Within hybrid DFT (HSE06), a (10$\bar{1}$0)-oriented film of InBiO$_2$ (about 9 Å thick (on the ordered crystal's own axes)) is found to have a computed electronic band gap of 0.00 eV.
RaAg$_2$SnS$_4$(010) surface (I222) (7.2 Å film) was studied in HSE12s, where its computed electronic band gap equals 2.85 eV.
Within hybrid DFT (HSE06), the (110) surface of NiB (I41/amd) (6.2 Å film) is found to have a computed electronic band gap of 0.00 eV. Experiment gives bulk NiB (Cmcm) a band gap of 0 eV (metallic, no gap).
Within DFT (r2SCAN), LaIrPtSi$_2$(100) surface (P4/nmm) (8.4 Å film) is found to have a computed electronic band gap of 0.00 eV.
Nb$_5$CrMn$_4$(101) surface (P4/mmm) (11.9 Å film) was studied in DFT (PBEsol), where its computed electronic band gap equals 0.00 eV.
Within hybrid DFT (HSE06), AgInHfS$_3$(110) surface (Cmcm) (3.5 Å film) is found to have a computed electronic band gap of 0.70 eV.
K$_5$H$_3$F$_2$(010) surface (C2/m) (5.8 Å film) was studied in hybrid DFT (HSE06), where its computed electronic band gap equals 3.35 eV.
Zr$_3$Ti$_2$Zn(110) surface (P4/mmm) (8.6 Å film) was studied in EV93, where its computed electronic band gap equals 0.00 eV.
TaNb$_2$C$_2$(11$\bar{2}$0) surface (R$\bar{3}$m) (4.7 Å film) was studied in DFT (r2SCAN), where its computed electronic band gap equals 0.00 eV.
Sc$_2$Se$_3$(010) surface (P2$_1$/m) (7.6 Å film) was studied in DFT (r2SCAN), where its computed electronic band gap equals 1.82 eV. When bulk Sc2Se3 (Fddd) is measured, the band gap is 2.13 eV.
Ba$_3$RuFe$_2$O$_9$ (P$\bar{3}$m1) was studied in HSEsol, where its computed electronic band gap equals 0.00 eV.
YScGe$_2$ (Pmc2$_1$) was studied in HSE12, where its computed electronic band gap equals 0.00 eV.